[DFT (r2SCAN)] LiAsTe2 (P3m1): net magnetic moment = 0.00 μB/atom
[r2SCAN+rVV10] KSrCeSbO6 (R3): net magnetic moment = 0.00 μB/atom
[r2SCAN+D4] N2BrCl (Imma): net magnetic moment = 0.00 μB/atom
[hybrid DFT (HSE06)] Rb2InSbO3 (R3m): net magnetic moment = 0.00 μB/atom
[DFT (r2SCAN)] Mg2Ir5ZnB2 (P4/mbm): net magnetic moment = 0.00 μB/atom
[hybrid DFT (HSE06)] NaAlSiO4 (I-4): net magnetic moment = 0.00 μB/atom
[DFT (r2SCAN)] Sc2Tc3Ru (R-3m): net magnetic moment = 0.00 μB/atom
[DFT (r2SCAN)] NdPt3B2 (P6/mmm) (remark: 4f moments left out; the magnetic order is undecided): net magnetic moment = 0.05 μB/atom
[DFT (r2SCAN)] K4Sc2Si2O9 (C2): net magnetic moment = 0.00 μB/atom
[r2SCAN+rVV10] Ca3Ru(CN)4 (R3m): net magnetic moment = 0.00 μB/atom
[DFT (r2SCAN)] Sb2S3 (C2/m): net magnetic moment = 0.00 μB/atom
[DFT (r2SCAN)] LaScIr2 (Fm-3m) (remark: the magnetic order is undecided): net magnetic moment = 0.06 μB/atom
[hybrid DFT (HSE06)] KBeP (P6_3/mmc): net magnetic moment = 0.00 μB/atom
[r2SCAN+rVV10] NaZrS2 (R-3m): net magnetic moment = 0.00 μB/atom
[DFT (r2SCAN)] Li2TiGe2B2O10 (C2): net magnetic moment = 0.00 μB/atom
[DFT (r2SCAN)] BaMg2Au2 (I4/mmm): net magnetic moment = 0.00 μB/atom